[r²SCAN molecular dynamics] Si(111), with one OH on each top Si atom, recoil ejection of Si(OH) from the surface, one run with Si(OH) recoiling as a unit at an initial 7.871 eV along the outward normal, bound to the surface by 3 Si–Si bonds, its Si starting 2.15 Å below the uppermost atom, 1.15 nm² supercell at 0 K: instantaneous restoring force experienced by the Si(OH) moiety at time 8.8 fs = 3.36 eV/Å, instantaneous restoring force experienced by the Si(OH) moiety at time 19.3 fs = 4.67 eV/Å, instantaneous restoring force experienced by the Si(OH) moiety at time 31.3 fs = 2.98 eV/Å, instantaneous restoring force experienced by the Si(OH) moiety at time 47.8 fs = 0.92 eV/Å, instantaneous restoring force experienced by the Si(OH) moiety at time 67.3 fs = 0.92 eV/Å, instantaneous restoring force experienced by the Si(OH) moiety at time 88.3 fs = 0.49 eV/Å
[r²SCAN molecular dynamics] β-Si3N4(0001) with 6.0 OH and 6.0 NH per nm², recoil ejection of Si(OH) from the surface, kick along the outward normal to the group Si(OH) as a whole, which has 3 Si-N bonds to the surface and whose Si lies 1.31 Å below the highest atom, 1.50 nm² cell at 0 K, one trajectory after a recoil of 22.09 eV: instantaneous restoring force experienced by the Si(OH) moiety at time 5.58 fs = 7.34 eV/Å, instantaneous restoring force experienced by the Si(OH) moiety at time 11.2 fs = 9.08 eV/Å, instantaneous restoring force experienced by the Si(OH) moiety at time 17.85 fs = 8.47 eV/Å, instantaneous restoring force experienced by the Si(OH) moiety at time 26.11 fs = 5.44 eV/Å, instantaneous restoring force experienced by the Si(OH) moiety at time 35.83 fs = 3.63 eV/Å, instantaneous restoring force experienced by the Si(OH) moiety at time 47.36 fs = 1.53 eV/Å